First-principles data

Si(100)-(2×1), with one I on each dimer atom, etch step (*Si)2(*SiI)SiI + HF(g) → (*Si)2(*SiI)SiF + HI(g) (HF replacing I), 1.18 nm² cell
functional: rev-vdW-DF2//r²SCAN+rVV10
remark: r2SCAN+rVV10 missed its lab check on barriers; includes the strain of a crowded layer
E_act (adsorbed reactants → TS): 1.10 eV
transition state energy ETS referenced to the free reactants: 0.90 eV
energy barrier for the back reaction from the adsorbed product complex: 1.41 eV

alpha-cristobalite SiO2 (101) surface, single silanol coverage 4.9 /nm², reaction O-H* + CoCp(CO)2 → O-Co(CO)2* + CpH (first ligand exchange), in-plane supercell area 1.63 nm²
functional: r²SCAN+rVV10
remark: this method missed its lab check on barriers; a spin crossing wasn't calculated
barrier height referenced to the adsorbed state: 1.88 eV
relative energy of the transition state (zero = separated reactants): 1.10 eV
reverse barrier height with respect to the products in their adsorbed state: 0.75 eV
ΔE‡_overall, largest rise from any state to a subsequent one, desorption step included: 2.20 eV

Ge(111):H, reaction GeCl2(g) + H* → GeHCl2* (insertion in a surface bond) at a surface Ge atom, in-plane supercell area 1.25 nm²
functional: HSE06-D3(BJ)//r²SCAN+rVV10 with a ωB97M-V cluster correction
remark: not checked against measurements
barrier height referenced to the adsorbed state: 1.16 eV
relative energy of the transition state (zero = separated reactants): 0.67 eV
activation energy for the back reaction: 1.78 eV
overall reaction barrier, maximum energy rise from any state to a subsequent state: 1.16 eV

β-Si3N4(0001) with 6.0 NH2 and 6.0 NH per nm², reaction Al-N-H* + SiH2Cl2 → Al-N-SiH2Cl* + HCl (next cycle's ligand exchange; following N-H* + AlMe3 → N-AlMe2* + CH4 and then N-AlMe2* + NH3 → N-AlMe(NH2)* + CH4 and then N-AlMe(NH2)* + NH3 → N-Al(NH2)2* + CH4; the grafted Al is bonded to one N and two NH2 of the surface), 1.50 nm² cell
functional: r²SCAN+rVV10
remark: this method missed its lab check on barriers
E_act (adsorbed reactants → TS): 0.46 eV
transition state energy ETS referenced to the non-interacting reactants: -0.91 eV
back-reaction barrier from the surface-bound products: 0.04 eV
effective activation barrier E_eff (maximum height of any state above any preceding state, desorption included): 1.25 eV